Calculated properties

rock-salt magnesia, Rh_Mg, charge +2, spin 1/2, about D4h symmetry, nucleus: Mg with 6 O at 2.05 to 2.15 Å, 3.03 Å from the atom with the most spin, mean of 4 alike
functional: PBEsol on HSE06 geometries
remark: the isotropic part lacks core polarization
isotropic ²⁵Mg hyperfine coupling a: -1.89 MHz
axial ²⁵Mg hyperfine coupling b (A∥ = a + 2b): -0.40 MHz

Mn adatom on free-standing 1L 1H-MoSe2 with a MoSe6 nanopore (one Mo and all six Se bonded to it absent), at the transition state for passing through
functional: r²SCAN+rVV10
shortest Mn-Se distance: 2.98 Å

hydroxylated α-cristobalite SiO2(101) (single silanols, 4.9 OH/nm²), band of the C-O stretch of CO bonded to Ru (the higher in wavenumber of 2 such; one mode per cell) at the reacting site after the step O-H* + RuCpEt(CO)2 → O-Ru(C5H5)(CO)2* + C2H6, 1.6 nm² cell
functional: PBEsol
remark: not checked against measurements; the product may have lower forms
infrared intensity (per cell, field normal to the surface): 0.0 km/mol

reaction Al(iPr-amd)Cl2* → Al(iPr-amd)Cl* + Cl* on Al/Cu-terminated η2-CuAl(001) (axes b < c < a), iPr-amd: N,N'-diisopropylacetamidinate
functional: r²SCAN+rVV10//rev-vdW-DF2
remark: this method puts whole depositions too far uphill
reaction energy (each species adsorbed separately): -0.45 eV

HfO2 (amorphous, 6.7 surface OH per nm²), Cl atom (in Cl5W; bonded to W; Cl-W 2.27 Å; one of 3 alike) of reacted WCl6 (split into Cl5W (on Hf and O) and Cl (on Hf)), coverage 0.84 per nm²
functional: r²SCAN+rVV10
remark: one small patch, and a learned potential made the glass; other products may be lower
height above the adsorbate-free surface's top heavy atom: 1.8 Å

α-Al2O3 (0001) (hydroxylated, bridging OH: 15.3 nm⁻²), surface O atom (bonded to H and 2 Al, and to Al of the adsorbate; donating 2 H bonds to O; 0.1 Å above the adsorbate-free surface's top heavy atom) beside the adsorbed product of the step O-AlMe(OiPr)* + O3 → O-AlMe(OCMe2-OOOH)* (earlier: AlMe2(OiPr) monomer binds at O-H and loses Me as CH4), coverage 0.73 per nm²
functional: r²SCAN on r²SCAN+rVV10 geometries
remark: the product may have lower forms
Bader charge of O (ground state): -1.55 e
Bader charge of O (with the core hole, counting its charge): -0.95 e

the reaction Zr(CH3)2Cp2(g) + 3 SiH2I2(g) → ZrSi2(s) + CpH(g) + SiI4(g) + 7/2 C2H4(g) + 2 HI(g)
functional: optB88-vdW//rev-vdW-DF2
remark: this method missed its lab check, putting depositions too far uphill
electronic reaction energy: 2.60 eV
reaction free energy with each gas at 1 bar (200 °C): 0.44 eV
reaction free energy with each gas at 1 bar (300 °C): -0.02 eV
reaction free energy with each gas at 1 bar (400 °C): -0.47 eV

ZB AlN containing 16.7% gallium and 16.7% lanthanum (cation basis), stress-free, one quasi-random Al32Ga8La8N48 cell
functional: r²SCAN+rVV10
mean Bader charge of Al: 2.48 e
mean Bader charge of La: 1.80 e
mean Bader charge of Ga: 1.59 e
mean Bader charge of N: -2.22 e

one N atom on free-standing monolayer h-BN with a four-atom hole (one N and its three neighbours) whose 6 rim atoms are replaced by O, at a site where it displaces an atom of the sheet
functional: r²SCAN+rVV10
remark: bonds of the sheet break open
distance from the sheet's mid-plane: 0.31 Å
lateral distance from the defect's centre: 2.60 Å
shortest distance from the guest N to the sheet's O: 1.31 Å
shortest distance from the guest N to the sheet's B: 1.47 Å

amorphous In-Ga-O with In:Ga = 2:1, Ga atom (bonded to 5 O; 3.96 Å from the defect) (the higher in coupling of 2 such) at an O vacancy (charge +2; the missing O was bonded to 4 In; nearest metals In at 2.2 Å, In at 2.4 Å, In at 2.6 Å, In at 2.7 Å and In at 3.5 Å)
functional: HSE06 on r²SCAN geometries
remark: such values missed their lab check; a learned potential made the glass
quadrupole coupling C_Q of ⁷¹Ga: -18.4 MHz

amorphous Al2O3 on amorphous SiO2, O atom (bonded to 3 Al at 1.78 to 1.92 Å; 2.7 Å from the defect's centre; 0.5 Å into the amorphous Al2O3 from the interface) at interstitial O (charge -2; 0.4 Å into the amorphous SiO2 from the interface) in a stack
functional: HSE06
remark: one small model of the interface; includes a wider rearrangement of the stack; atoms move off their sites; a lower structure may be missing
intrinsic-atomic-orbital (IAO) charge of O (ground state): -0.93 e

elementary step Co(CO)3(NO)* → Co(CO)2(NO)* + CO* over the Si termination of CoSi2(111) in the presence of preadsorbed chlorine (8.1 atoms/nm²), 1.12 nm² cell
functional: harmonic transition-state theory on optB88-vdW//rev-vdW-DF2
remark: the same calculation in rev-vdW-DF2 missed its lab check on clean surfaces' barriers; the surface itself rearranges; may be too fast, as any rise to the separated fragments isn't counted
log10 of the forward rate constant in s⁻¹ (200 °C): -1.5
log10 of the forward rate constant in s⁻¹ (300 °C): 1.3
log10 of the forward rate constant in s⁻¹ (400 °C): 3.3
log10 of the reaction probability per collision from the gas (300 °C, if the layer doesn't block it): -12.0

nickel monoaluminide (space group Pm-3m), vacancy-mediated osmium diffusion, starting from Os on Al's site and a vacancy of Al, whose lowest pair has Os moved to Ni's site
functional: RPBE on r²SCAN geometries
remark: the same calculation in r2SCAN missed its lab check; a lower, disordered structure isn't counted; an upper bound
activation energy of diffusion at a fixed vacancy concentration: 1.55 eV

NO adsorbed on Si/Ti-terminated C54-TiSi2(131) (axes a < b < c)
functional: r²SCAN+rVV10//rev-vdW-DF2
remark: the same calculation in rev-vdW-DF2 missed its lab check on binding energies
harmonic free energy of adsorption at 10 Pa (200 °C): -2.53 eV
harmonic free energy of adsorption at 10 Pa (300 °C): -2.27 eV
harmonic free energy of adsorption at 10 Pa (400 °C): -2.01 eV

BN (space group F-43m), Co on B's site, neutral, 2 unpaired electrons, 1e20 defects/cm³
functional: r²SCAN + T-matrix and Boltzmann transport
remark: this method missed its lab check; leaves out scattering by the defect's spin or reorientation; rough, as its electronic state depends on the k-points; the force constants are rough
lattice thermal conductivity at 300 K (free paths limited by boundaries to 20 nm): 52.9 W/(m K)
lattice thermal conductivity at 300 K (free paths limited by boundaries to 100 nm): 116 W/(m K)
lattice thermal conductivity at 300 K (free paths limited by boundaries to 1000 nm): 181 W/(m K)

Si(100)-2×1 with the dangling bond of every dimer atom saturated by one F, etch step (*Si)2(*SiF)SiF + F(g) → (*Si)2SiF2 + *SiF• (F• breaking the Si-Si dimer bond; biaxially strained by -2%), 1.14 nm² cell
functional: HSE06-D3(BJ)//r²SCAN+rVV10 with a ωB97M-V cluster correction
remark: not checked against measurements
reaction energy (from the separated reactants to the product): -3.87 eV